Simulation summary

Task: estimate the LDA result for LaCeB$_8$C$_4$ (I4/mmm).
Answer: heat of formation 0.0 eV/atom